Calculated properties

slab model of the antipolar orthorhombic Pbca ZrO2 (211) surface (free-standing, 3 cation layers), pristine surface, indexed using lattice parameters 10.1, 5.3 and 5.1 Å / r²SCAN+rVV10 (remark: the same calculation in HSE06 missed its lab check; the k-mesh can miss a band edge) / ionisation energy I from bulk Ev (mean of top and bottom faces) 7.42 eV
polar o-phase (Pca21) Hf0.5Zr0.5O2 (010) film with 6 layers of metal ions and vacuum on both sides, [001] polar axis, Hf and Zr on alternating atomic planes, H2O adsorbed on both surfaces at 4 per 27 Å² each / HSE06 on r²SCAN+rVV10 geometries (remark: this method missed its lab check; some molecules are loosely bound and turn easily; sensitive to the arrangement of H; the k-mesh can miss a band edge) / ionisation energy I from bulk Ev (mean of top and bottom faces) 8.61 eV
substrate-free HfO2 film 6 cation layers thick, cut parallel to the (100) plane of the non-polar Pbcn crystal, indexed with a = 4.9 Å, b = 5.7 Å, c = 5.2 Å, coverage of 1 HF per 30 Å² on each surface / HSE06 on r²SCAN+rVV10 geometries (remark: this method missed its lab check; sensitive to the arrangement of H; the k-mesh can miss a band edge) / ionisation energy I from bulk Ev (mean of top and bottom faces) 9.15 eV